Simulation summary

crystal; system; method; remark; result
α-cristobalite SiO2(101) with 4.9 single silanols per nm²; "C atom (in C7H13N2Zr; bonded to H, 2 C and Zr; one of 5 alike) of the adsorbed product of the step O-Zr(C5H5)(NMe2)2* + NH3 → O-Zr(C5H5)(NH2)(NMe2)* + HNMe2 (earlier: ZrCp(NMe2)3 binds at O-H and loses NMe2 as HNMe2), coverage 0.61 per nm²"; HSE06 ΔSCF on r2SCAN+rVV10 geometries; "its lab check passed, but had no case like this; the product may have lower forms"; C 1s XPS peak position on a binding-energy scale zeroed at the adsorbate-free surface's vacuum level and calibrated with one measured line 290.34 eV
beta-Si₃N₄ (0001) (clean surface); "C atom (in CH3; bonded to 3 H, and to Si of the surface) of reacted CH4 (split into CH3 (on Si) and H (on N)), adsorption density 0.67 nm⁻²"; PBEsol ΔSCF on r2SCAN+rVV10 geometries; "its lab check passed, but had no case like this; the surface is metastable, as it has a lower form; other products may be lower"; C 1s XPS peak position on a binding-energy scale zeroed at the adsorbate-free surface's vacuum level and calibrated with one measured line 289.17 eV
bare Mo(110); C atom (bonded to H, 2 C and Co, and to 2 Mo of the surface) of intact adsorbed CoCp2, coverage 0.89 per nm²; RPBE ΔSCF on r2SCAN+rVV10 geometries; "its lab check passed, but had no case like this; partly dissociated, with a bond stretched by over 18%"; Fermi-referenced C 1s XPS binding energy calibrated to a single measured peak 284.88 eV
am-InGaZnO₄ with a surface OH concentration of 6.9 per nm²; "C atom (in C11H24N3Zr; bonded to H, 2 C and Zr; one of 5 alike) of reacted ZrCp(NMe2)3 (turned into C11H24N3Zr (with H from the slab, on Ga and O)), adsorption density 0.86 nm⁻²"; r2SCAN ΔSCF on r2SCAN+rVV10 geometries; "its lab check passed, but had no case like this; one small patch, and a learned potential made the glass; the surface is metastable, as it has a lower form; other products may be lower"; C 1s XPS peak position on a binding-energy scale zeroed at the adsorbate-free surface's vacuum level and calibrated with one measured line 289.81 eV
Ru(0001)-p(2×2)-O (θ = 1/4, hcp sites); "C atom (in C7H9; bonded to 2 H and 2 C) of the adsorbed product of the step Ru(EtCp)2 → Ru(EtCp)* + EtCp*, adsorption density 0.99 nm⁻²"; RPBE ΔSCF on r2SCAN+rVV10 geometries; "its lab check passed, but had no case like this; the product may have lower forms"; Fermi-referenced C 1s XPS binding energy calibrated to a single measured peak 284.85 eV
hydroxylated α-Al₂O₃ (0001) facet with bridge-bonded OH at a surface concentration of 15.3/nm²; "C atom (in C7H9Ru; bonded to 3 H and C) of the adsorbed product of the step O-H* + Ru(EtCp)2 → O-Ru(EtCp)* + EtCpH, adsorption density 0.73 nm⁻²"; PBEsol ΔSCF on r2SCAN+rVV10 geometries; "its lab check passed, but had no case like this; the product may have lower forms"; C 1s XPS peak position on a binding-energy scale zeroed at the adsorbate-free surface's vacuum level and calibrated with one measured line 289.20 eV
Ir(111)-(2×2) with 0.25 ML of O in fcc sites; C atom (bonded to 2 F and C, and to Ir of the surface) of intact adsorbed hexafluorobutadiene, adsorption density 0.98 nm⁻²; RPBE ΔSCF on r2SCAN+rVV10 geometries; "its lab check passed, but had no case like this; at best metastable, as a reacted form is lower; a bond of the surface opens"; Fermi-referenced C 1s XPS binding energy calibrated to a single measured peak 287.57 eV
hydroxylated monoclinic HfO2(-111), with 2.3 terminal OH and 2.3 bridging OH per nm²; "C atom (in C8H8O2Ru; bonded to H, 2 C and Ru; one of 4 alike) of the adsorbed product of the step Ru(chd)(CO)3 → Ru(chd)(CO)2* + CO (chd = 1,3-cyclohexadiene), coverage 0.76 per nm²"; PBEsol ΔSCF on r2SCAN+rVV10 geometries; "its lab check passed, but had no case like this; the product may have lower forms"; C 1s XPS peak position on a binding-energy scale zeroed at the adsorbate-free surface's vacuum level and calibrated with one measured line 289.44 eV